Calculations on a neutral gallium interstitial (Gaᵢ) in Al₂AsGaSb₂ in P1 (supercell size: 24 atoms, reference: pure elements) with PBE+D4 (remark: doubtful: it includes the strain energy of another functional's geometry) yield a formation energy of 1.22 eV.
Calculations on ordered Cd₀.₃Hg₀.₅Zn₀.₂Te in P1 with LDA (remark: doubtful: it includes the strain energy of another functional's geometry) yield a formation energy of -0.25 eV/atom.
With PBE, we obtain for a substitutional phosphorus impurity at the tellurium site (P_Te) in CdTe (on 1 of 16 sublattice sites) a substitution energy of 1.50 eV.
With LDA, we obtain for Y2CO in R-3m a density of states within about 0.4 eV of the Fermi level of 0.155 states/eV per atom.
Calculations on a 2D slab of ordered W₀.₅Mo₀.₅S₂ in Pmma (2-layer-thick film) with PBE+D3(BJ) yield a cleavage energy of 0.56 J/m2.
Calculations on ordered Al₀.₅In₀.₅P in P-4m2 with SevenNet-0 (machine-learned potential) yield a shear modulus (Hill average) of 30.94 GPa, a Young's modulus (Hill average) of 81.08 GPa, an energy of mixing from AlP and InP in the F-43m structure of 8.983 meV/atom, a Poisson's ratio (Hill average) of 0.310, a longitudinal speed of sound in a polycrystal of 5.582 km/s and a transverse speed of sound in a polycrystal of 2.929 km/s.
Calculations on an ordered Hf₀.₅Ti₀.₅Si(110) slab in Pmc2₁ (thickness t = 9.0 Å) with r2SCAN+SOC (remark: doubtful: it includes the strain energy of another functional's geometry) yield a surface energy of 2.19 J/m2.
With r2SCAN+rVV10, we obtain for BiSbSe2Te in P2/m (remark: doubtful: it includes the strain energy of another functional's geometry) a formation energy of -0.27 eV/atom.
Calculations on BaCdFSb in P4/nmm with HSE06@PBE yield a computed band gap of 0.84 eV.
Calculations on Sc2In2AlGaN6 in Pm with PBE yield a hole mass (harmonic mean over directions) of 0.669 m_e and an energy of mixing from ScInGaN3 and ScInAlN3 in the P21/m structure of 2.914 meV/atom.
With PBEsol, we obtain for KPt₂Se₃ in R-3m a highest zone-centre vibration of the computed cell of 231.2 cm⁻¹.
Calculations on a Ge₃Pd₂Pt₄(010) slab in Amm2 (thickness t = 11.6 Å) with LDA yield a density of states within about 0.2 eV of the Fermi level of 0.316 states/eV per atom.